Computed values

According to G0W0@ωB97X-D3(BJ)//ωB97X-D3(BJ), gaseous GeMe2I2 (name: diiododimethylgermane) (remark: not checked against measurements) has an electron binding energy of occupied level 10, numbered downward from the highest with degenerate levels taken together of 20.7 eV, an electron binding energy of occupied level 11, numbered downward from the highest with degenerate levels taken together of 21.4 eV, an electron binding energy of occupied level 12, numbered downward from the highest with degenerate levels taken together of 22.8 eV and an electron binding energy of occupied level 13, numbered downward from the highest with degenerate levels taken together of 23.4 eV.
At the G0W0@ωB97X-D3(BJ)//ωB97X-D3(BJ) level, gaseous COCl2 (name: carbonyl chloride) (remark: not checked against measurements) shows an electron binding energy of occupied level 10, numbered downward from the highest with degenerate levels taken together of 26.3 eV, an electron binding energy of occupied level 11, numbered downward from the highest with degenerate levels taken together of 28.1 eV and an electron binding energy of occupied level 12, numbered downward from the highest with degenerate levels taken together of 34.4 eV.